Crystal & Space group & System & Theory & Median energy of the optical transitions [eV] \\
\hline
SrPbMgH6 & P3m1 & +3.6% shear strain between [0001] and [1-100] & HSE06+BSE & 4.118 \\